Task: estimate the PBEsol result for Ti3W2Zn (space group Cmmm).
Answer: ρ(300 K) 27.5 μΩ-cm

Task: estimate the PBEsol result for Ti$_{2}$W$_{2}$GeSi$_{7}$ (space group P4mm).
Answer: ρ(300 K) 18.1 μΩ-cm

Task: estimate the PBEsol result for AgIr$_{2}$Sc$_{3}$ (space group Cmmm).
Answer: ρ(300 K) 11.5 μΩ-cm

Q: What does r2SCAN give for MgHf4InN2 (space group P-6m2)?
A: The ρ(300 K) is 49.4 μΩ-cm.

Q: What does PBEsol give for SrCa3Cu (space group Pm-3m)?
A: The ρ(300 K) is 17.4 μΩ-cm.

Task: estimate the PBEsol result for Ni$_{2}$ScB$_{2}$ (space group C2/c) (in the YNi$_{2}$B$_{2}$ lattice).
Answer: ρ(300 K) 63.4 μΩ-cm

Task: estimate the r2SCAN result for MoNbAl6 (space group Cmmm).
Answer: ρ(300 K) 58.7 μΩ-cm

Q: What does PBEsol give for Cd$_{2}$SrGe$_{2}$ (space group I4/mmm) (remark: doubtful)?
A: The ρ(300 K) is 46.6 μΩ-cm.